At the rMS-RPBEl level, trigonal CdMgS2 (space group P3m1) shows a ΔH_f of -1.0 eV atom⁻¹.

According to PBEsol, tetragonal ZnMgCs2P2 (space group P-4m2) has a ΔH_f of -0.5 eV atom⁻¹.

According to LDA, monoclinic GaSnF5 (space group C2/c) (remark: doubtful: it includes the strain energy of another functional's geometry) has a ΔH_f of -2.6 eV atom⁻¹.

At the r2SCAN+rVV10 level, C16H8Se3 (space group P212121) shows a ΔH_f of 0.1 eV atom⁻¹.